Computed values

compound  case  theory  remark  shortest C-Rh distance (adsorbate C, surface Rh) [Å]  shortest H-Rh distance (adsorbate H, surface Rh) [Å]  length of the longest C-H bond within the adsorbed species [Å]
CH3 adsorbed on Rh(211) precovered with 1.7 hfac per nm²  1.78 nm² cell, hfac: hexafluoroacetylacetonate  rev-vdW-DF2  the layer has a lower arrangement that the search missed; the search may have missed a lower arrangement of the layer  2.10  1.94  1.15